Crystal & Space group & System & Theory & E$_{vac}$ − E$_{CBM}$ [eV] & experiment \\
\hline
Si2N2O & Cmc21 & (010) surface, 11.0 Å film & PBE & 3.03 & - \\
CdHgSeTe (11-20) surface & R3m & 6.7 Å slab & PBEsol & 4.12 & - \\
SiO$_2$ (100) surface & P2$_1$ & 4.4 Å slab & PBEsol & 3.05 & SiO2 (amorphous): electron affinity = 0.9 eV (298 K) \\
WSiC$_2$ (11-20) surface & P3m1 & 7.7 Å slab & r2SCAN+rVV10 & 4.69 & - \\